First-principles data

With DFT-HSE06, we obtain for a carbon-for-arsenic substitution in GaAs a transition level ε(0/-) measured from the VBM of 0.03 eV and a transition level ε(0/-) measured down from the CBM of 1.32 eV. When GaAs (F-43m) is measured, the defect level above the valence band is 0.026 eV (for C, shallow acceptor).